Calculated properties

With DFT-PBEsol, we obtain for Ta_{Si} in zinc-blende Ge₀.₅Si₀.₅ (ordered supercell, defect charge +1, Ta displaced from the lattice site, akin to a vacancy–interstitial complex) (remark: from a small supercell, whose images affect the defect strongly) a closest Ta···Si contact distance among Si atoms adjacent to Ta or to its site before relaxation of 2.49 Å, a d(Ta–Si) for the 2nd–3rd closest Si neighboring Ta or its starting site of 2.56 Å, a length of each of the 2 shortest Ta–Ge contacts, counting neighbors of Ta and of its unrelaxed position of 2.61 Å, a d(Ta–Ge) for the 3rd closest Ge neighboring Ta or its starting site of 2.63 Å, a d(Ta–Ge) for the 4th–6th nearest Ge atoms among those neighbouring Ta or its original site of 2.94 Å and a d(Ta–Ge) for the 7th closest Ge atom among the neighbours of Ta and of its initial site of 4.40 Å.